{"formula": "NbIr2Pt", "sg": "P4/mmm, #123", "xc": "DFT-r2SCAN", "field gradient Vzz (Nb) [×10²¹ V/m²]": -1.62, "field gradient's asymmetry (Nb)": 0.00, "quadrupole coupling size (Nb) [MHz]": 12.5, "highest NQR line (Nb) [MHz]": 2.09}
{"formula": "trigonal barium disilicide", "xc": "DFT-r2SCAN", "field gradient Vzz (Ba) [×10²¹ V/m²]": -2.16, "field gradient's asymmetry (Ba)": 0.00, "quadrupole coupling size (Ba) [MHz]": 12.3, "highest NQR line (Ba) [MHz]": 6.17, "field gradient Vzz (Si) [×10²¹ V/m²]": -2.75, "field gradient's asymmetry (Si)": 0.00}
{"formula": "CuPSe3", "sg": "P42/mnm, #136", "xc": "DFT-r2SCAN", "field gradient Vzz (Cu) [×10²¹ V/m²]": -1.27, "field gradient's asymmetry (Cu)": 0.00, "quadrupole coupling size (Cu) [MHz]": 6.78, "highest NQR line (Cu) [MHz]": 3.39, "field gradient Vzz (P) [×10²¹ V/m²]": -1.97, "field gradient's asymmetry (P)": 0.38}
{"formula": "CuSe2O5", "sg": "P21/c", "xc": "r²SCAN+U", "field gradient Vzz (Cu) [×10²¹ V/m²]": -17.1, "field gradient's asymmetry (Cu)": 0.25, "quadrupole coupling size (Cu) [MHz]": 91.1, "highest NQR line (Cu) [MHz]": 46.0}
{"formula": "La6CoIrSn2", "sg": "C2/m, #12", "xc": "DFT-r2SCAN", "field gradient Vzz (Co) [×10²¹ V/m²]": -12.8, "field gradient's asymmetry (Co)": 0.03, "quadrupole coupling size (Co) [MHz]": 130, "highest NQR line (Co) [MHz]": 28.0, "field gradient Vzz (Sn) [×10²¹ V/m²]": 3.51, "field gradient's asymmetry (Sn)": 0.11}
{"formula": "Pd6AuTe", "sg": "Fm-3m, #225", "xc": "DFT-r2SCAN", "field gradient Vzz (Pd) [×10²¹ V/m²]": 9.00, "field gradient's asymmetry (Pd)": 0.11, "quadrupole coupling size (Pd) [MHz]": 144, "highest NQR line (Pd) [MHz]": 43.0, "field gradient Vzz (Au) [×10²¹ V/m²]": 0.00, "field gradient Vzz (Te) [×10²¹ V/m²]": 0.00}
{"formula": "CsGaAl2I8", "sg": "R-3, #148", "xc": "r²SCAN+rVV10", "field gradient Vzz (Cs) [×10²¹ V/m²]": -0.90, "field gradient's asymmetry (Cs)": 0.00, "quadrupole coupling size (Cs) [MHz]": 0.075, "highest NQR line (Cs) [MHz]": 0.016, "field gradient Vzz (Ga) [×10²¹ V/m²]": -0.181, "field gradient's asymmetry (Ga)": 0.00}
{"formula": "C10H22Cl4N2Pd", "sg": "P21/c, #14", "xc": "r²SCAN+rVV10", "field gradient Vzz (N) [×10²¹ V/m²]": -1.60, "field gradient's asymmetry (N)": 0.89, "quadrupole coupling size (N) [MHz]": 0.793, "highest NQR line (N) [MHz]": 0.770}
{"formula": "Y3Ag2Ga9", "sg": "Immm", "xc": "DFT-r2SCAN", "field gradient Vzz (Ag) [×10²¹ V/m²]": -1.13, "field gradient's asymmetry (Ag)": 0.69}
{"formula": "Ru2Si", "sg": "Pnma, #62", "xc": "DFT-r2SCAN", "field gradient Vzz (Si) [×10²¹ V/m²]": 2.77, "field gradient's asymmetry (Si)": 0.17}
{"formula": "K2UOS3", "sg": "Immm, #71", "xc": "r²SCAN+rVV10", "field gradient Vzz (K) [×10²¹ V/m²]": 0.51, "field gradient's asymmetry (K)": 0.49, "quadrupole coupling size (K) [MHz]": 0.749, "highest NQR line (K) [MHz]": 0.389, "field gradient Vzz (U) [×10²¹ V/m²]": -27.7, "field gradient's asymmetry (U)": 0.78}
{"formula": "Sr3Ac2N4", "sg": "C2/m, #12", "xc": "DFT-r2SCAN", "field gradient Vzz (Ac) [×10²¹ V/m²]": -80.5, "field gradient's asymmetry (Ac)": 0.35}
{"formula": "A15 Mo3Ir", "xc": "DFT-r2SCAN", "field gradient Vzz (Mo) [×10²¹ V/m²]": 2.86, "field gradient's asymmetry (Mo)": 0.00, "quadrupole coupling size (Mo) [MHz]": 1.52, "highest NQR line (Mo) [MHz]": 0.456, "field gradient Vzz (Ir) [×10²¹ V/m²]": 0.00}
{"formula": "Sc2InN", "sg": "R-3m, #166", "xc": "DFT-r2SCAN", "field gradient Vzz (Sc) [×10²¹ V/m²]": 1.21, "field gradient's asymmetry (Sc)": 0.00, "quadrupole coupling size (Sc) [MHz]": 6.41, "highest NQR line (Sc) [MHz]": 1.37, "field gradient Vzz (In) [×10²¹ V/m²]": -28.8, "field gradient's asymmetry (In)": 0.00}
{"formula": "Ag2Ga2Sn", "sg": "C2/m, #12", "xc": "DFT-r2SCAN", "field gradient Vzz (Ag) [×10²¹ V/m²]": -4.64, "field gradient's asymmetry (Ag)": 0.32, "field gradient Vzz (Ga) [×10²¹ V/m²]": -5.78, "field gradient's asymmetry (Ga)": 0.70, "quadrupole coupling size (Ga) [MHz]": 23.9, "highest NQR line (Ga) [MHz]": 12.9}
{"formula": "Pd6Te", "sg": "R-3m", "xc": "DFT-r2SCAN", "field gradient Vzz (Te) [×10²¹ V/m²]": 0.54, "field gradient's asymmetry (Te)": 0.00}
{"formula": "Sc4CuAl12", "sg": "Im-3m", "xc": "DFT-r2SCAN", "field gradient Vzz (Sc) [×10²¹ V/m²]": 2.38, "field gradient's asymmetry (Sc)": 0.00, "quadrupole coupling size (Sc) [MHz]": 12.7, "highest NQR line (Sc) [MHz]": 2.71, "field gradient Vzz (Cu) [×10²¹ V/m²]": 0.00}
{"formula": "BaCuP2O7", "sg": "P-1", "xc": "r²SCAN+U", "field gradient Vzz (Ba) [×10²¹ V/m²]": -8.71, "field gradient's asymmetry (Ba)": 0.33, "quadrupole coupling size (Ba) [MHz]": 49.7, "highest NQR line (Ba) [MHz]": 25.3, "field gradient Vzz (Cu) [×10²¹ V/m²]": -18.5, "field gradient's asymmetry (Cu)": 0.06}
{"formula": "RbGdZnS3", "sg": "Cmcm, #63", "xc": "r²SCAN+rVV10", "field gradient Vzz (Rb) [×10²¹ V/m²]": 1.63, "field gradient's asymmetry (Rb)": 0.50, "quadrupole coupling size (Rb) [MHz]": 5.27, "highest NQR line (Rb) [MHz]": 2.74, "field gradient Vzz (Gd) [×10²¹ V/m²]": 7.84, "field gradient's asymmetry (Gd)": 0.40}
{"formula": "Rb3WF8", "sg": "Cmc21, #36", "xc": "r²SCAN+U", "field gradient Vzz (W) [×10²¹ V/m²]": 41.7, "field gradient's asymmetry (W)": 0.02}
{"formula": "La2Cu4Al3Sn", "sg": "P-4m2, #115", "xc": "DFT-r2SCAN", "field gradient Vzz (La) [×10²¹ V/m²]": 5.61, "field gradient's asymmetry (La)": 0.60, "quadrupole coupling size (La) [MHz]": 28.0, "highest NQR line (La) [MHz]": 5.77, "field gradient Vzz (Sn) [×10²¹ V/m²]": -12.1, "field gradient's asymmetry (Sn)": 0.00}
{"formula": "Fr6Br3Cl2", "sg": "C2/m, #12", "xc": "r²SCAN+rVV10", "field gradient Vzz (Cl) [×10²¹ V/m²]": -0.02}
{"formula": "ScFeGe", "sg": "Pnma, #62", "xc": "DFT-r2SCAN", "field gradient Vzz (Ge) [×10²¹ V/m²]": 2.07, "field gradient's asymmetry (Ge)": 0.74, "quadrupole coupling size (Ge) [MHz]": 9.79, "highest NQR line (Ge) [MHz]": 1.56}
{"formula": "C11H12O7S", "sg": "P21/m", "xc": "r²SCAN+rVV10", "field gradient Vzz (S) [×10²¹ V/m²]": -21.0, "field gradient's asymmetry (S)": 0.46, "quadrupole coupling size (S) [MHz]": 35.2, "highest NQR line (S) [MHz]": 18.2}
{"formula": "La3ScIn2", "sg": "Ibam, #72", "xc": "DFT-r2SCAN", "field gradient Vzz (Sc) [×10²¹ V/m²]": 1.85, "field gradient's asymmetry (Sc)": 0.93, "quadrupole coupling size (Sc) [MHz]": 9.85, "highest NQR line (Sc) [MHz]": 1.91, "field gradient Vzz (In) [×10²¹ V/m²]": 1.90, "field gradient's asymmetry (In)": 0.16}
{"formula": "AgCuScSe3", "sg": "Cmcm, #63", "xc": "r²SCAN+rVV10", "field gradient Vzz (Ag) [×10²¹ V/m²]": 2.40, "field gradient's asymmetry (Ag)": 0.74, "field gradient Vzz (Cu) [×10²¹ V/m²]": 1.07, "field gradient's asymmetry (Cu)": 0.61, "quadrupole coupling size (Cu) [MHz]": 5.72, "highest NQR line (Cu) [MHz]": 3.03}
{"formula": "ordered SrIn0.75Ga0.25", "sg": "Pmm2, #25", "xc": "DFT-r2SCAN", "field gradient Vzz (Ga) [×10²¹ V/m²]": 5.47, "field gradient's asymmetry (Ga)": 0.41, "quadrupole coupling size (Ga) [MHz]": 22.6, "highest NQR line (Ga) [MHz]": 11.6}
{"formula": "HfNi5As", "sg": "P4/mmm, #123", "xc": "DFT-r2SCAN", "field gradient Vzz (Hf) [×10²¹ V/m²]": 2.53, "field gradient's asymmetry (Hf)": 0.00, "quadrupole coupling size (Hf) [MHz]": 206, "highest NQR line (Hf) [MHz]": 44.2, "field gradient Vzz (As) [×10²¹ V/m²]": 8.26, "field gradient's asymmetry (As)": 0.00}
{"formula": "CaTi(PO4)2", "sg": "P-3m1, #164", "xc": "DFT-r2SCAN", "field gradient Vzz (Ca) [×10²¹ V/m²]": -2.63, "field gradient's asymmetry (Ca)": 0.00, "quadrupole coupling size (Ca) [MHz]": 2.60, "highest NQR line (Ca) [MHz]": 0.556, "field gradient Vzz (Ti) [×10²¹ V/m²]": -0.89, "field gradient's asymmetry (Ti)": 0.00}
{"formula": "SbTe2", "sg": "Cmce", "xc": "r²SCAN+rVV10", "field gradient Vzz (Sb) [×10²¹ V/m²]": -7.69, "field gradient's asymmetry (Sb)": 0.84, "quadrupole coupling size (Sb) [MHz]": 101, "highest NQR line (Sb) [MHz]": 27.4, "field gradient Vzz (Te) [×10²¹ V/m²]": -24.7, "field gradient's asymmetry (Te)": 0.24}
{"formula": "dinickel silicide (Ni2Si)", "sg": "Pmmn, #59", "xc": "DFT-r2SCAN", "field gradient Vzz (Si) [×10²¹ V/m²]": 4.69, "field gradient's asymmetry (Si)": 0.29}
{"formula": "BaAg2GeSe2S2", "sg": "C2", "xc": "r²SCAN+rVV10", "field gradient Vzz (Ba) [×10²¹ V/m²]": -3.19, "field gradient's asymmetry (Ba)": 0.43, "quadrupole coupling size (Ba) [MHz]": 18.2, "highest NQR line (Ba) [MHz]": 9.39, "field gradient Vzz (Ge) [×10²¹ V/m²]": -2.11, "field gradient's asymmetry (Ge)": 0.09}